Relaxed structures from a DFT study of Mn on Si's site at the 30° Shockley partial in Si (Fd-3m)

They can include metastable forms and reference structures, such as a clean host or a free molecule. Learned potentials proposed many of the starting structures, and made any amorphous part.

The defect in the dipole's cell (MnSi575, charge +1, net moment 3.2 μB), relaxed in r2SCAN:
576
Lattice="20.5541 -18.8822 0.9265 19.5229 18.8822 -0.7957 0 0 15.3992" pbc="T T T"
Si 11.996 9.028 -0.311
Si 27.567 9.822 -0.267
Si 16.499 5.888 -0.152
Si 25.383 6.666 -0.181
Si 25.363 9.016 -0.188
Si 14.236 9.807 -0.198
Si 14.266 12.174 -0.171
Si 21.016 2.74 -0.055
Si 16.549 3.531 -0.089
Si 23.226 3.527 -0.083
Si 23.172 5.881 -0.132
Si 18.725 6.666 -0.127
Si 18.708 9.024 -0.139
Si 20.931 9.805 -0.137
Si 20.941 12.163 -0.105
Si 23.16 12.949 -0.134
Si 16.506 12.951 -0.112
Si 23.195 15.306 -0.065
Si 16.566 15.311 -0.033
Si 18.806 16.107 -0.015
Si 12.375 -0.41 0.138
Si 14.548 0.39 0.064
Si 25.777 -2.784 0.221
Si 12.419 -2.777 0.263
Si 28.121 -6.68 0.44
Si 10.287 -6.035 0.433
Si 10.281 -3.726 0.433
Si 30.353 -5.85 0.533
Si 30.423 -3.46 0.517
Si 8.047 -6.727 0.553
Si 5.877 -2.771 0.668
Si 5.951 -0.39 0.846
Si 32.665 -2.723 0.874
Si 3.786 0.413 0.941
Si 39.552 -0.407 1.07
Si 37.36 0.397 1.126
Si 4.064 2.768 1.165
Si 6.331 3.534 1.243
Si 32.833 -0.377 1.297
Si 6.378 5.899 1.322
Si 33.115 3.605 1.437
Si 33.134 5.944 1.482
Si 8.629 6.643 1.528
Si 28.701 6.713 1.607
Si 28.688 9.052 1.629
Si 10.885 9.832 1.593
Si 9.182 -0.622 1.714
Si 10.947 2.697 1.68
Si 30.908 2.866 1.652
Si 13.135 5.88 1.683
Si 26.505 5.89 1.732
Si 15.359 9.029 1.741
Si 24.254 9.797 1.746
Si 24.355 2.73 1.831
Si 13.171 3.517 1.76
Si 26.551 3.535 1.78
Si 19.842 5.88 1.806
Si 15.367 6.667 1.758
Si 22.06 6.662 1.793
Si 22.038 9.016 1.784
Si 17.591 9.809 1.784
Si 24.255 12.147 1.773
Si 17.61 12.169 1.817
Si 19.838 12.954 1.828
Si 28.835 -0.39 1.941
Si 24.487 0.368 1.908
Si 17.677 2.744 1.857
Si 19.895 3.525 1.859
Si 19.89 15.312 1.905
Si 22.114 16.108 1.883
Si 15.592 -0.4 2.037
Si 22.275 -0.405 1.959
Si 11.242 0.37 2.035
Si 17.799 0.391 1.996
Si 17.964 -16.116 2.101
Si 20.189 -15.318 2.08
Si 20.181 -3.537 2.099
Si 15.721 -2.754 2.123
Si 22.403 -2.756 2.096
Si 20.241 -12.96 2.154
Si 15.822 -12.159 2.207
Si 22.471 -12.176 2.17
Si 15.822 -9.809 2.231
Si 22.489 -9.816 2.198
Si 18.039 -9.026 2.193
Si 24.722 -9.038 2.248
Si 18.015 -6.673 2.178
Si 24.714 -6.676 2.222
Si 13.569 -5.906 2.241
Si 20.234 -5.891 2.167
Si 13.522 -3.552 2.189
Si 26.924 -3.542 2.197
Si 11.387 -9.067 2.348
Si 26.95 -5.901 2.317
Si 9.167 -2.882 2.324
Si 29.145 -2.712 2.318
Si 30.894 0.606 2.265
Si 29.21 -9.861 2.42
Si 11.374 -6.728 2.369
Si 31.469 -6.67 2.487
Si 6.942 -5.957 2.497
Si 6.959 -3.617 2.544
Si 33.715 -5.913 2.678
Si 7.254 0.369 2.696
Si 33.783 -3.55 2.775
Si 36.037 -2.776 2.836
Si 2.717 -0.404 2.859
Si 0.525 0.401 2.915
Si 36.295 -0.419 3.048
Si 34.13 0.385 3.144
Si 7.476 2.71 3.152
Si 34.201 2.764 3.315
Si 32.028 6.714 3.425
Si 9.746 3.433 3.539
Si 29.793 3.712 3.542
Si 9.754 5.823 3.486
Si 29.788 6.021 3.543
Si 11.998 9.025 3.545
Si 11.989 6.646 3.584
Si 27.582 9.808 3.582
Si 14.314 2.737 3.726
Si 27.655 2.762 3.709
Si 16.493 5.884 3.698
Si 23.184 5.876 3.711
Si 18.719 6.665 3.722
Si 25.394 6.669 3.665
Si 18.707 9.023 3.71
Si 25.369 9.021 3.66
Si 14.236 9.809 3.658
Si 20.93 9.809 3.71
Si 14.261 12.177 3.689
Si 20.947 12.167 3.742
Si 16.502 12.952 3.747
Si 23.169 12.951 3.714
Si 27.701 0.394 3.835
Si 21.027 2.739 3.79
Si 16.54 3.526 3.761
Si 23.238 3.518 3.757
Si 16.563 15.311 3.836
Si 23.217 15.31 3.78
Si 18.797 16.107 3.847
Si 18.955 -0.397 3.908
Si 25.528 -0.407 3.89
Si 14.434 0.387 3.943
Si 21.162 0.385 3.884
Si 21.275 -16.114 4
Si 16.884 -15.314 4.049
Si 23.517 -15.319 4.023
Si 16.848 -3.539 4.044
Si 23.531 -3.543 4.046
Si 19.059 -2.751 4.015
Si 12.22 -0.426 4.044
Si 16.919 -12.957 4.115
Si 23.577 -12.959 4.099
Si 19.138 -12.171 4.088
Si 19.147 -9.814 4.116
Si 21.371 -9.032 4.12
Si 21.352 -6.675 4.101
Si 16.902 -5.893 4.103
Si 23.579 -5.898 4.13
Si 12.408 -2.773 4.118
Si 25.754 -2.752 4.085
Si 25.819 -12.184 4.165
Si 12.508 -9.836 4.244
Si 25.846 -9.817 4.187
Si 14.713 -9.03 4.165
Si 14.692 -6.68 4.154
Si 28.088 -9.041 4.311
Si 28.098 -6.662 4.27
Si 10.243 -5.915 4.29
Si 10.22 -3.554 4.296
Si 30.351 -3.455 4.31
Si 8.045 -6.727 4.404
Si 30.337 -5.843 4.364
Si 5.919 -2.79 4.511
Si 6.131 -0.427 4.635
Si 32.637 -2.737 4.674
Si 3.923 0.395 4.745
Si 30.935 0.606 4.721
Si 32.988 -0.406 5.037
Si 39.495 -0.406 4.962
Si 37.301 0.398 5.031
Si 4.083 2.759 5.005
Si 6.345 3.524 5.078
Si 6.385 5.892 5.164
Si 33.132 3.611 5.258
Si 33.14 5.948 5.328
Si 30.932 2.859 5.374
Si 8.631 6.649 5.371
Si 10.877 9.842 5.439
Si 10.919 2.683 5.548
Si 13.127 5.868 5.538
Si 28.698 6.718 5.505
Si 28.688 9.055 5.503
Si 13.157 3.501 5.616
Si 26.543 3.542 5.633
Si 26.5 5.895 5.59
Si 15.361 6.658 5.61
Si 22.061 6.665 5.632
Si 15.359 9.021 5.591
Si 22.038 9.017 5.628
Si 17.592 9.803 5.634
Si 24.254 9.795 5.595
Si 24.251 12.144 5.627
Si 28.986 -0.363 5.694
Si 17.681 2.746 5.7
Si 24.344 2.742 5.695
Si 19.897 3.527 5.702
Si 19.844 5.882 5.65
Si 17.616 12.163 5.665
Si 19.844 12.951 5.676
Si 22.127 16.109 5.725
Si 15.626 -0.4 5.839
Si 22.246 -0.403 5.841
Si 17.823 0.393 5.812
Si 24.444 0.387 5.809
Si 19.902 15.31 5.751
Si 20.182 -15.317 5.938
Si 17.955 -16.115 5.962
Si 20.237 -12.958 6.008
Si 22.467 -12.171 6.023
Si 22.489 -9.811 6.05
Si 18.039 -9.025 6.045
Si 18.014 -6.672 6.032
Si 20.232 -5.891 6.019
Si 13.526 -3.556 6.034
Si 20.174 -3.536 5.953
Si 15.722 -2.754 5.957
Si 22.393 -2.755 5.952
Si 11.086 0.351 5.986
Si 15.826 -12.155 6.053
Si 15.823 -9.806 6.081
Si 24.722 -9.031 6.099
Si 24.717 -6.667 6.073
Si 13.574 -5.909 6.082
Si 26.92 -3.511 6.056
Si 11.388 -9.069 6.173
Si 11.377 -6.732 6.17
Si 26.952 -5.877 6.16
Si 29.156 -2.693 6.153
Si 29.203 -9.849 6.264
Si 31.447 -6.657 6.332
Si 9.142 -2.872 6.303
Si 6.937 -5.959 6.351
Si 6.942 -3.621 6.423
Si 33.694 -5.901 6.53
Si 33.732 -3.533 6.62
Si 7.089 0.399 6.649
Si 35.995 -2.766 6.686
Si 2.78 -0.403 6.658
Si 0.586 0.401 6.727
Si 36.153 -0.402 6.941
Si 9.139 -0.619 6.958
Si 7.447 2.729 7.023
Si 33.944 0.419 7.051
Si 34.158 2.781 7.172
Si 9.744 5.836 7.338
Si 32.03 6.714 7.274
Si 9.73 3.447 7.396
Si 29.851 3.541 7.379
Si 29.831 5.902 7.386
Si 11.984 6.65 7.433
Si 11.994 9.03 7.389
Si 27.568 9.823 7.432
Si 16.5 5.887 7.547
Si 25.384 6.668 7.519
Si 25.363 9.017 7.512
Si 14.235 9.808 7.502
Si 14.262 12.176 7.527
Si 27.845 0.416 7.63
Si 14.329 2.736 7.572
Si 21.013 2.744 7.639
Si 27.659 2.762 7.553
Si 16.55 3.53 7.609
Si 23.218 3.543 7.602
Si 23.169 5.892 7.56
Si 18.726 6.665 7.572
Si 18.709 9.022 7.561
Si 20.933 9.804 7.561
Si 20.943 12.162 7.594
Si 23.161 12.948 7.566
Si 16.503 12.952 7.588
Si 23.197 15.306 7.636
Si 25.629 -0.392 7.712
Si 21.108 0.39 7.741
Si 16.563 15.312 7.666
Si 18.804 16.107 7.686
Si 21.29 -16.113 7.844
Si 12.376 -0.41 7.837
Si 18.904 -0.396 7.767
Si 14.549 0.389 7.762
Si 16.86 -15.318 7.903
Si 23.529 -15.32 7.863
Si 23.583 -12.96 7.943
Si 19.131 -12.173 7.94
Si 16.824 -3.538 7.891
Si 23.527 -3.532 7.899
Si 19.027 -2.75 7.855
Si 25.754 -2.742 7.94
Si 16.909 -12.96 7.967
Si 25.824 -12.188 8.009
Si 19.146 -9.815 7.966
Si 25.846 -9.818 8.035
Si 14.707 -9.034 8.016
Si 21.37 -9.03 7.971
Si 14.68 -6.684 8.007
Si 21.355 -6.672 7.952
Si 16.891 -5.892 7.954
Si 23.582 -5.89 7.98
Si 12.42 -2.777 7.961
Si 12.493 -9.821 8.095
Si 28.085 -6.649 8.124
Si 10.288 -6.035 8.133
Si 10.282 -3.726 8.133
Si 28.083 -9.031 8.159
Si 30.324 -5.835 8.218
Si 30.32 -3.445 8.172
Si 8.048 -6.727 8.253
Si 5.879 -2.771 8.369
Si 32.596 -2.721 8.544
Si 5.952 -0.389 8.547
Si 3.788 0.414 8.642
Si 39.551 -0.406 8.772
Si 37.358 0.397 8.828
Si 4.065 2.769 8.866
Si 6.332 3.537 8.944
Si 32.82 -0.38 8.988
Si 6.377 5.903 9.023
Si 33.113 3.605 9.137
Si 33.133 5.944 9.182
Si 8.625 6.658 9.226
Si 28.701 6.714 9.307
Si 28.688 9.053 9.33
Si 10.879 9.842 9.287
Si 9.184 -0.622 9.414
Si 10.948 2.697 9.38
Si 30.904 2.868 9.352
Si 13.136 5.88 9.382
Si 26.505 5.892 9.434
Si 15.359 9.029 9.439
Si 24.255 9.797 9.446
Si 24.335 2.769 9.524
Si 13.173 3.517 9.46
Si 26.546 3.538 9.483
Si 19.842 5.881 9.505
Si 15.368 6.667 9.457
Si 22.059 6.663 9.492
Si 22.039 9.017 9.483
Si 17.592 9.808 9.483
Si 24.256 12.147 9.473
Si 17.61 12.168 9.515
Si 19.839 12.952 9.527
Si 28.824 -0.385 9.642
Si 24.452 0.428 9.592
Si 17.677 2.744 9.556
Si 19.895 3.526 9.558
Si 19.891 15.311 9.603
Si 22.115 16.109 9.582
Si 15.592 -0.399 9.736
Si 22.257 -0.393 9.654
Si 11.244 0.37 9.735
Si 17.798 0.391 9.694
Si 17.964 -16.116 9.801
Si 20.189 -15.318 9.781
Si 20.142 -3.534 9.785
Si 15.721 -2.754 9.821
Si 22.344 -2.748 9.774
Si 20.241 -12.96 9.855
Si 15.821 -12.159 9.907
Si 22.47 -12.175 9.87
Si 15.821 -9.809 9.931
Si 22.488 -9.814 9.899
Si 18.037 -9.027 9.893
Si 24.719 -9.033 9.947
Si 18.014 -6.673 9.877
Si 24.709 -6.671 9.925
Si 13.569 -5.906 9.941
Si 20.231 -5.888 9.866
Si 13.523 -3.552 9.888
Si 26.869 -3.506 9.935
Si 11.387 -9.066 10.048
Si 26.934 -5.869 10.02
Si 9.169 -2.882 10.025
Si 29.107 -2.707 10.028
Si 30.885 0.607 9.959
Si 29.201 -9.838 10.113
Si 11.374 -6.728 10.069
Si 31.454 -6.658 10.174
Si 6.943 -5.956 10.197
Si 6.961 -3.617 10.244
Si 33.704 -5.907 10.369
Si 33.749 -3.544 10.448
Si 7.256 0.37 10.396
Si 36.016 -2.774 10.524
Si 2.717 -0.404 10.559
Si 0.526 0.402 10.615
Si 36.286 -0.42 10.746
Si 34.117 0.379 10.841
Si 7.477 2.71 10.851
Si 34.197 2.76 11.013
Si 32.025 6.712 11.126
Si 9.747 3.437 11.237
Si 29.786 3.708 11.243
Si 9.754 5.829 11.18
Si 29.785 6.018 11.244
Si 11.996 9.03 11.238
Si 11.989 6.65 11.28
Si 27.582 9.808 11.282
Si 14.315 2.737 11.426
Si 27.649 2.751 11.412
Si 16.494 5.883 11.398
Si 23.181 5.883 11.415
Si 18.721 6.664 11.423
Si 25.394 6.67 11.367
Si 18.707 9.022 11.409
Si 25.369 9.021 11.361
Si 14.234 9.812 11.353
Si 20.931 9.806 11.411
Si 14.258 12.181 11.381
Si 20.947 12.165 11.441
Si 16.499 12.953 11.443
Si 23.169 12.951 11.413
Si 25.48 -0.362 11.549
Si 27.681 0.376 11.538
Si 21.023 2.743 11.491
Si 16.542 3.525 11.462
Si 23.231 3.53 11.462
Si 16.554 15.313 11.523
Si 23.217 15.31 11.479
Si 18.792 16.107 11.54
Si 18.95 -0.395 11.61
Si 14.436 0.386 11.644
Si 21.155 0.39 11.584
Si 21.277 -16.112 11.7
Si 16.88 -15.316 11.748
Si 23.518 -15.316 11.723
Si 16.842 -3.539 11.747
Si 23.455 -3.526 11.706
Si 19.048 -2.749 11.715
Si 12.223 -0.427 11.744
Si 16.917 -12.959 11.815
Si 23.578 -12.955 11.799
Si 19.137 -12.171 11.787
Si 19.146 -9.813 11.816
Si 21.37 -9.029 11.819
Si 21.354 -6.671 11.803
Si 16.902 -5.892 11.803
Si 23.578 -5.879 11.828
Si 12.413 -2.773 11.82
Si 25.621 -2.682 11.762
Si 25.82 -12.178 11.866
Si 12.507 -9.837 11.945
Si 25.846 -9.807 11.887
Si 14.712 -9.031 11.865
Si 14.691 -6.681 11.854
Si 28.083 -9.022 12.013
Si 28.092 -6.627 11.977
Si 10.244 -5.915 11.99
Si 10.223 -3.554 11.997
Si 30.345 -3.454 12.016
Si 8.046 -6.727 12.105
Si 30.34 -5.84 12.064
Si 5.919 -2.79 12.21
Si 6.132 -0.427 12.333
Si 32.638 -2.739 12.373
Si 3.924 0.395 12.444
Si 30.916 0.591 12.414
Si 32.976 -0.409 12.739
Si 39.493 -0.406 12.659
Si 37.299 0.398 12.728
Si 4.084 2.76 12.704
Si 6.346 3.525 12.777
Si 6.387 5.894 12.863
Si 33.125 3.601 12.956
Si 33.135 5.942 13.027
Si 30.921 2.848 13.074
Si 8.633 6.65 13.066
Si 10.881 9.841 13.137
Si 10.92 2.683 13.245
Si 13.127 5.869 13.235
Si 28.696 6.717 13.206
Si 28.687 9.055 13.203
Si 13.157 3.502 13.314
Si 26.541 3.539 13.333
Si 26.5 5.893 13.29
Si 15.361 6.659 13.308
Si 22.061 6.662 13.34
Si 15.358 9.023 13.287
Si 22.037 9.016 13.332
Si 17.591 9.803 13.332
Si 24.253 9.795 13.296
Si 24.25 12.145 13.327
Si 28.966 -0.412 13.402
Si 17.682 2.745 13.403
Si 24.34 2.745 13.398
Si 19.898 3.527 13.407
Si 19.844 5.882 13.353
Si 17.614 12.164 13.362
Si 19.843 12.951 13.374
Si 19.898 15.31 13.446
Si 22.124 16.109 13.422
Si 15.628 -0.4 13.542
Si 22.241 -0.4 13.54
Si 17.825 0.392 13.517
Si 24.438 0.392 13.504
Si 20.183 -15.314 13.637
Mn 26.987 -3.442 13.623
Si 22.379 -2.753 13.647
Si 17.955 -16.115 13.66
Si 20.239 -12.954 13.707
Si 22.471 -12.164 13.723
Si 22.494 -9.8 13.749
Si 18.037 -9.027 13.744
Si 18.013 -6.673 13.731
Si 20.23 -5.89 13.719
Si 13.529 -3.556 13.738
Si 20.165 -3.535 13.657
Si 15.726 -2.754 13.665
Si 11.086 0.351 13.684
Si 15.823 -12.159 13.752
Si 15.821 -9.809 13.781
Si 24.732 -9.011 13.798
Si 24.736 -6.632 13.773
Si 13.574 -5.909 13.783
Si 11.387 -9.07 13.873
Si 11.377 -6.732 13.87
Si 26.991 -5.87 13.92
Si 29.206 -9.847 13.958
Si 31.456 -6.659 14.03
Si 9.142 -2.872 14.002
Si 29.273 -2.735 13.961
Si 6.936 -5.959 14.051
Si 6.942 -3.621 14.123
Si 33.701 -5.902 14.229
Si 33.744 -3.534 14.317
Si 7.089 0.398 14.348
Si 36.003 -2.766 14.382
Si 2.779 -0.403 14.356
Si 0.585 0.401 14.424
Si 36.153 -0.402 14.639
Si 9.139 -0.62 14.657
Si 7.447 2.728 14.721
Si 33.943 0.417 14.75
Si 34.156 2.779 14.87
Si 9.746 5.833 15.034
Si 32.029 6.712 14.973
Si 9.731 3.445 15.092
Si 29.85 3.537 15.079
Si 29.831 5.899 15.085
Si 11.985 6.649 15.131
Si 27.661 2.753 15.25
Si 27.851 0.405 15.33
Si 14.328 2.737 15.272
Si 25.646 -0.422 15.383
Si 21.116 0.386 15.447
Si 21.29 -16.112 15.542
Si 18.911 -0.398 15.473
Si 16.859 -15.319 15.602
Si 23.529 -15.319 15.562
Si 23.584 -12.959 15.642
Si 19.131 -12.173 15.639
Si 21.355 -6.674 15.65
Si 16.835 -3.537 15.6
Si 23.537 -3.539 15.579
Si 19.043 -2.751 15.571
Si 16.909 -12.96 15.666
Si 25.825 -12.186 15.707
Si 19.147 -9.815 15.665
Si 25.851 -9.814 15.733
Si 14.707 -9.035 15.715
Si 21.371 -9.031 15.67
Si 14.681 -6.684 15.707
Si 16.892 -5.892 15.655
Si 23.582 -5.893 15.679
Si 12.493 -9.823 15.794
Si 28.097 -9.056 15.868
